elementary step CH<sub>3</sub>OH* → CH<sub>3</sub>O* + H* on β-Mo<sub>2</sub>N(001) (Mo/N termination)
functional: RPBE//rev-vdW-DF2
activation barrier relative to the adsorbed reactant: 0.70 eV
transition-state energy relative to the gas-phase reactant: 0.37 eV

the reaction CH3C(C)CC(CH)CH3* → CH3C(C)CH* + CH3CC* on Ru(10-11)
functional: RPBE//rev-vdW-DF2
activation barrier relative to the adsorbed reactant: 0.91 eV

the reaction SiCl2OH* → SiClOH* + Cl* on Si-terminated Mo3Si(110)
functional: optB88-vdW//rev-vdW-DF2
remark: the same calculation in rev-vdW-DF2 missed its lab check
activation barrier relative to the adsorbed reactant: 0.33 eV

the reaction SiF2I2* → SiFI2* + F* on Co/Si-terminated CoSi(100)
functional: RPBE//rev-vdW-DF2
remark: only an estimate, as no saddle converged
activation barrier relative to the adsorbed reactant: 0.90 eV
transition-state energy relative to the gas-phase reactant: 0.74 eV

dissociation of adsorbed CCF<sub>3</sub> into adsorbed CCF<sub>2</sub> and F on Ir(111)
functional: optB88-vdW//rev-vdW-DF2
remark: the same calculation in rev-vdW-DF2 missed its lab check
activation barrier relative to the adsorbed reactant: 1.11 eV

CCHCCHC(a) → CCHC(a) + CHC(a) on the cobalt (0001) surface
functional: rev-vdW-DF2
remark: this method missed its lab check; the barrier may be too low, as DFT didn't follow the whole path
activation barrier relative to the adsorbed reactant: 1.21 eV

C–H scission step C5H5(a) → cyclo[CCHCHCHCH](a) + H(a) on the Al<sub>3</sub>Sc(111) slab with Al/Sc termination
functional: optB88-vdW//rev-vdW-DF2
remark: the same calculation in rev-vdW-DF2 missed its lab check
activation barrier relative to the adsorbed reactant: 1.68 eV

dissociation of adsorbed CHCCHCHCCH into adsorbed CHCCHCHCC and H on Mo(111)
functional: RPBE//rev-vdW-DF2
activation barrier relative to the adsorbed reactant: 0.56 eV
transition-state energy relative to the gas-phase reactant: -4.74 eV

surface decomposition of SiCl<sub>3</sub>CH<sub>3</sub>* to SiCl<sub>2</sub>CH<sub>3</sub>* + Cl* on the Si termination of TaSi<sub>2</sub>(10-12)
functional: RPBE//rev-vdW-DF2
remark: the reactant is unbound in this method, so this means little
activation barrier relative to the adsorbed reactant: 0.89 eV

the reaction Al(N(CH3)2)(acac)* → Al(acac)* + N(CH3)2* on Al/Ir-terminated IrAl(110), acac: acetylacetonate
functional: optB88-vdW//rev-vdW-DF2
remark: the same calculation in rev-vdW-DF2 missed its lab check
activation barrier relative to the adsorbed reactant: 1.24 eV

the reaction Rh(C2H4)2(Cp)* → Rh(C2H4)2* + (Cp)* on Rh(111)
functional: r2SCAN+rVV10//rev-vdW-DF2
remark: the same calculation in rev-vdW-DF2 missed its lab check; the path may rise further; only an estimate, as no saddle converged; the slab's lower magnetic state isn't used
activation barrier relative to the adsorbed reactant: 0.61 eV
transition-state energy relative to the gas-phase reactant: -1.16 eV

the reaction SiH3OC(CH3)(CHC(CH3)(O))* → acac* + SiH3* on Cu(111), acac: acetylacetonate
functional: RPBE//rev-vdW-DF2
remark: a lower, chelated state may have been missed; it probably has a faster way to split; the reactant is unbound in this method, so this means little
activation barrier relative to the adsorbed reactant: 0.60 eV

surface reaction SiCl<sub>2</sub>F* → SiCl<sub>2</sub>* + F* on the Si-terminated MnP-type RhSi(011) surface (axes b < a < c)
functional: r2SCAN+rVV10//rev-vdW-DF2
remark: the same calculation in rev-vdW-DF2 missed its lab check
activation barrier relative to the adsorbed reactant: 0.33 eV

the reaction Pt(CH2)(CH3)* → Pt(CH3)* + CH2* on Si-terminated PtSi(011) (axes b < a < c)
functional: optB88-vdW//rev-vdW-DF2
remark: the same calculation in rev-vdW-DF2 missed its lab check
activation barrier relative to the adsorbed reactant: 0.46 eV

CH<sub>3</sub>CH(CH<sub>3</sub>)NC(CH<sub>3</sub>)NC(CH<sub>3</sub>)CH<sub>3</sub>* ⟶ CH<sub>3</sub>CH(CH<sub>3</sub>)NC(CH<sub>3</sub>)NC(CH<sub>2</sub>)CH<sub>3</sub>* + H* at the Ni-terminated (100) facet of δ-phase Ni<sub>2</sub>Si (lattice constants b < a < c)
functional: RPBE//rev-vdW-DF2
activation barrier relative to the adsorbed reactant: 0.73 eV
transition-state energy relative to the gas-phase reactant: 0.13 eV

the reaction Ta(HBr)NBr4* → TaNBr4* + HBr* on N-terminated ε-TaN(10-11)
functional: optB88-vdW//rev-vdW-DF2
remark: the same calculation in rev-vdW-DF2 missed its lab check; the barrier may be too low, as DFT didn't follow the whole path
activation barrier relative to the adsorbed reactant: 0.03 eV

AlH<sub>3</sub>(N(CH<sub>3</sub>)<sub>3</sub>)* → AlH<sub>3</sub>* + N(CH<sub>3</sub>)<sub>3</sub>* on the Al-terminated RuAl(100) surface
functional: rev-vdW-DF2
remark: this method missed its lab check
activation barrier relative to the adsorbed reactant: 0.75 eV
transition-state energy relative to the gas-phase reactant: -1.35 eV

reaction SiHOC(CH3)(CHC(CH3)(O))* → SiOC(CH3)(CHC(CH3)(O))* + H* on Ni/Si-terminated NiSi(010) (axes b < a < c)
functional: r2SCAN+rVV10//rev-vdW-DF2
remark: the same calculation in rev-vdW-DF2 missed its lab check
activation barrier relative to the adsorbed reactant: 0.51 eV

surface decomposition of CH<sub>3</sub>CHCHC* to CH<sub>2</sub>CHCHC* + H* on the Si termination of NbSi<sub>2</sub>(10-12)
functional: rev-vdW-DF2
remark: this method missed its lab check
activation barrier relative to the adsorbed reactant: 1.32 eV

HfCl<sub>2</sub>(ads) → HfCl(ads) + Cl(ads) on HfSi(210) (Si termination, b < c < a setting)
functional: r2SCAN+rVV10//rev-vdW-DF2
remark: the same calculation in rev-vdW-DF2 missed its lab check
activation barrier relative to the adsorbed reactant: 1.50 eV

surface dissociation step AlI<sub>3</sub>* + * → AlI<sub>2</sub>* + I* on Al/Co-terminated CoAl(110)
functional: RPBE//rev-vdW-DF2
remark: an adsorbate has partly split; it probably has a faster way to split
activation barrier relative to the adsorbed reactant: 0.11 eV

the reaction CNH* → CN* + H* on Si-terminated IrSi(011) (axes b < a < c)
functional: r2SCAN+rVV10//rev-vdW-DF2
remark: the same calculation in rev-vdW-DF2 missed its lab check
activation barrier relative to the adsorbed reactant: 1.31 eV

bond scission of adsorbed SiBr<sub>3</sub>CH<sub>3</sub> that gives SiBr<sub>3</sub>* and CH<sub>3</sub>* on Si-terminated MoSi<sub>2</sub>(112) with the tetragonal crystal structure
functional: optB88-vdW//rev-vdW-DF2
remark: the same calculation in rev-vdW-DF2 missed its lab check
activation barrier relative to the adsorbed reactant: 1.56 eV
transition-state energy relative to the gas-phase reactant: 0.91 eV

the reaction SiH2Cl* → SiHCl* + H* on W(110)
functional: rev-vdW-DF2
remark: this method missed its lab check
activation barrier relative to the adsorbed reactant: 0.03 eV